Na2SrHgBr6 (R3) / r²SCAN+rVV10 / mercury electric field gradient (Vzz) 1.48 ×10²¹ V/m² / asymmetry parameter of the electric field gradient at Hg 0.00
ZrFeAl5 (P4/mmm) / r²SCAN+SOC / magnetocrystalline anisotropy energy per unit volume -0.20 MJ/m³ / MCA energy -0.14 meV per magnetic atom
α-quartz-type iron phosphate / r²SCAN+SOC / magnetocrystalline anisotropy energy per unit volume -0.071 MJ/m³ / MCA energy -0.037 meV per magnetic atom
Li4GeIrO6 (C2) / r²SCAN shifted to the HSE06 gap / direct optical absorption coefficient α at λ = 589 nm 27 per μm
bilayer with BiITe on top of SnSe2 / HSE06 with a spin-orbit shift / theoretical energy gap of SnSe2 1.452 eV / theoretical energy gap of BiITe 0.974 eV
TaCoNiPt (Pmmm) / r²SCAN+SOC / magnetocrystalline anisotropy energy per unit volume 0.37 MJ/m³ / MCA energy 0.12 meV per magnetic atom
Bi(0001)/Pt2Si(112) / r²SCAN+rVV10 / adhesion energy Wad (capped at twice the metal's surface energy) 0.73 J m-2
Sn2VF6 (C2/c) / r²SCAN+SOC / orbital moment μL of V for spins parallel to [1 0 0.12] -0.029 μB
Mg17IrAl11 (Cm) / r²SCAN / iridium electric field gradient (Vzz) -3.67 ×10²¹ V/m² / asymmetry parameter of the electric field gradient at Ir 0.05 / Ir quadrupolar coupling constant CQ (absolute value) 72.3 MHz / highest nuclear quadrupole resonance frequency of iridium 36.2 MHz
c-silicon, tin substitutional complexed with a gallium substitutional (Sn_Si–Ga_Si) / r²SCAN / acceptor level (−/0) above Ev 0.09 eV
AgH3C5O3S (P-1), at 300 K / r²SCAN / 100 × τ_4ph⁻¹/τ_total⁻¹ for heat-carrying modes 20 / Wigner coherence term as a percentage of total κL 21
TiIr2Pd (P4/mmm) / r²SCAN / Ir quadrupolar coupling constant CQ (absolute value) 168 MHz / highest nuclear quadrupole resonance frequency of iridium 86.5 MHz
NbCoRhZn (F-43m) / r²SCAN / ΘCW -69 K
SrIrZnSn2 (P4/nmm), 193Ir Mössbauer spectrum / r²SCAN / quadrupole splitting (QS) at the Ir site -0.91 mm/s / iridium electric field gradient (Vzz) -5.87 ×10²¹ V/m² / asymmetry parameter of the electric field gradient at Ir 0.00
ZnGa3ON3 (P1), Gd on Zn's site, site 1a at 0.66 0.84 0.75, in equilibrium with the phases into which the crystal would decompose / r²SCAN with HSE06 band edges (remark: further charges may be stable) / ΔHf (EF = E_VBM + Eg/2) 2.08 eV
Nb21S8(110)/LiI(100) interface / r²SCAN+rVV10 / interface dipole (ID) 0.68 eV
fergusonite LaNbO4 (C2/c), Nb on La's site / r²SCAN with HSE06 band edges / double donor level (+/2+) above Ev 3.40 eV / double donor level (+/2+) below Ec 1.97 eV / donor level (0/+) above Ev 3.95 eV / donor level (0/+) below Ec 1.42 eV / acceptor level (−/0) above Ev 4.56 eV / acceptor level (−/0) below Ec 0.81 eV
Ta6VOs (I4/mmm) / r²SCAN / Os quadrupolar coupling constant CQ (absolute value) 38.7 MHz / highest nuclear quadrupole resonance frequency of osmium 19.3 MHz
YCoIrGe2 (I-4m2), 193Ir Mössbauer spectrum / r²SCAN / quadrupole splitting (QS) at the Ir site -0.54 mm/s / iridium electric field gradient (Vzz) -3.48 ×10²¹ V/m² / asymmetry parameter of the electric field gradient at Ir 0.02
BaCaAgAu (Amm2) / r²SCAN / gold electric field gradient (Vzz) -16.6 ×10²¹ V/m² / asymmetry parameter of the electric field gradient at Au 0.72
alpha-platinum dioxide (P63mc), oxygen-site fluorine (F_O), site 2a: 0 0 0.11 / HSE / acceptor level (−/0) above Ev 2.35 eV / acceptor level (−/0) below Ec 0.70 eV
Sr3Ag2Au (Cmmm) / r²SCAN / gold electric field gradient (Vzz) -2.92 ×10²¹ V/m² / asymmetry parameter of the electric field gradient at Au 0.91 / Au quadrupolar coupling constant CQ (absolute value) 38.7 MHz / highest nuclear quadrupole resonance frequency of gold 21.9 MHz
cobalt(II) phosphide (P-4m2) / r²SCAN+SOC / magnetocrystalline anisotropy energy per unit volume 0.081 MJ/m³ / MCA energy 0.0095 meV per magnetic atom
Ca3IrO6 (P21/c) / r²SCAN / iridium electric field gradient (Vzz) -3.45 ×10²¹ V/m² / asymmetry parameter of the electric field gradient at Ir 0.65 / Ir quadrupolar coupling constant CQ (absolute value) 68.0 MHz / highest nuclear quadrupole resonance frequency of iridium 36.4 MHz
Ag2HgSiSe2S2 (Fmm2) / r²SCAN / mercury electric field gradient (Vzz) 19.5 ×10²¹ V/m² / asymmetry parameter of the electric field gradient at Hg 0.97 / Hg quadrupolar coupling constant CQ (absolute value) 183 MHz / highest nuclear quadrupole resonance frequency of mercury 105 MHz
Ta3Ru5B2 (P4/mbm) / HSE06+SOC / thermopower S (undoped, a direction, 300 K) 14 μV K⁻¹ / thermopower S (undoped, a direction, 600 K) 28 μV K⁻¹ / thermoelectric power of the undoped crystal parallel to the c axis at room temperature -8 μV K⁻¹
Cd4ZnO5 (R3m) / HSE06+SOC / S (undoped, 600 K) -768 μV K⁻¹ / S (undoped, 900 K) -508 μV K⁻¹
YMg6Cu6 (Immm) / r²SCAN / number of electrons outside the atoms per formula unit 0.09
Sc7Hf2 (P-31m) / r²SCAN / average Bader volume of Sc 19.5 Å3 / average Bader volume of Hf 38.1 Å3
Sr2Hf3O8 (C2/m), hafnium-site iron (Fe_Hf), Wyckoff site 4h, x = 0, y = 0.26, z = 0.5, growth conditions giving the lowest defect formation energy / r²SCAN with HSE06 band edges / E_f(q = +2, EF = E_VBM) -1.31 eV / E_f(q = +1, EF = E_VBM) -0.89 eV / E_f(q = 0, EF = E_VBM) 0.95 eV / E_f(q = -1, EF = E_VBM) 2.98 eV / E_f(q = -2, EF = E_VBM) 7.03 eV / E_f(q = -3, EF = E_VBM) 12.90 eV
La12Ir6In (Im-3) / r²SCAN / asymmetry parameter of the electric field gradient at La 0.88 / iridium electric field gradient (Vzz) 28.6 ×10²¹ V/m² / asymmetry parameter of the electric field gradient at Ir 0.26
Ni2Pd2Pt (Immm) / r²SCAN+SOC / magnetocrystalline anisotropy energy per unit volume 1.89 MJ/m³ / MCA energy 0.40 meV per magnetic atom / μ₀H_K 9.4 T / magnetic hardness parameter √(K/(μ₀M_s²)) 3.05 / BH_max limit 51 kJ/m³